Calculated properties

polar Pca2_1 Hf0.5Zr0.5O2(001) slab between the (110) faces of two molybdenum electrodes shorted together, 8 cation planes thick, ordered alloy, bcc Mo strained to fit the film, abrupt single-domain model, polarization counted from cubic fluorite, with Ta in place of the metal of the electrode's first plane at its top interface, polarized away from the top interface, at the interface that the polarization points toward by r2SCAN+rVV10 (remark: not checked against measurements; the film reconstructed here) -> interfacial separation (outermost film cations to first electrode plane) 2.56 angstrom, buckling Δz of the first electrode plane 0.31 angstrom, net charge of the nearer electrode half by Bader partitioning, normalised to interface area 0.26 e/nm², average Bader charge of the film's outermost O atoms -1.26 e, maximum O–cation rumpling at the film's termination (positive for O outward) 1.08 angstrom